Calculated properties

Compound  Symmetry  Functional  Result
rhombohedral MoTiC2  R-3m  PBEsol  formation enthalpy -0.53 eV/atom
tetragonal HfCo2Si2  I4/mmm  PET-OMAD-S (machine-learned potential)  GH 103.6 GPa; polycrystalline Young's modulus (Hill) 262.7 GPa; single-crystal elastic constant C11 291.5 GPa; single-crystal elastic constant C12 138.7 GPa; single-crystal elastic constant C13 129.3 GPa; single-crystal elastic constant C33 323.5 GPa
LiAlTe2  I-42d  PBEsol  incompressibility 30 GPa
AgCu2Al  P-6m2  r²SCAN+D3(BJ)-ATM  V/N 15.8 Å³/atom